Formula	Space group	Theory	Density of states within about 0.2 eV of the Fermi energy [states/eV per atom]
hcp Nb	-	PBEsol	1.351
NbZrPb2O6	#123	PBEsol	0.323